With HSE06-D3(BJ)//r²SCAN+rVV10, we obtain for the etch step (*Si)2SiI2 → the surface without it + SiI2(g) (SiI2 leaving; once the site has reacted with 1 HI) on Si(111) surface with each topmost Si atom bonded to one H atom (1.15 nm² cell) (remark: r2SCAN+rVV10 missed its lab check on desorption; the product is barely a minimum) an energy required to desorb the volatile reaction product of 0.91 eV.

With HSE06-D3(BJ)//r²SCAN+rVV10, we obtain for the reaction CH3* + H* → CH4(g) (recombinative desorption) at facing atoms of two dimer rows (Si-CH3 and Ge-H) on otherwise clean Si(001)(2×1) (2.36 nm² cell) (remark: not checked against measurements; a bare dimer is flat rather than buckled in some state; a structure isn't fully relaxed; includes a rearrangement after desorption) a ΔE for desorption of the volatile product of -0.40 eV.

With ωB97M-V//r²SCAN+rVV10, we obtain for the reaction O-Co(C5H5)* + H2 → O-CoH* + CpH (co-reactant's ligand exchange; following O-H* + CoCp2 → O-Co(C5H5)* + CpH; the grafted Co is bonded to one O and one OH of the surface) on low-cristobalite SiO₂(101) with 4.9 single silanol groups per square nanometre (1.63 nm² cell) (remark: not checked against measurements; the reference surface isn't in its lowest form) an energy cost of desorbing the gaseous product from the surface of 0.43 eV.

Calculations on the etch step (*N)2(*NH)SiF + HF(g) + HF(g) → (*N)(*NH)SiF2 + *NH + HF(g) (HF breaking the Si-N back bond (to *N), with a second HF as the proton's relay) on β-Si₃N₄(0001) with a mixed termination of 6.0 NH and 6.0 F per nm² (1.50 nm² cell) with r²SCAN+rVV10 (remark: not checked against measurements; a better way to the gas may need less; the product has a lower form) yield an energy required to desorb the volatile reaction product of 0.35 eV.